- trigonal GeBi4Te7 (space group P-3m1), neutral Ge-on-Bi antisite defect (Ge_Bi) (site 1 of 2), 36-atom cell, from the pure elements: r2SCAN+rVV10 formation energy E_f 1.01 eV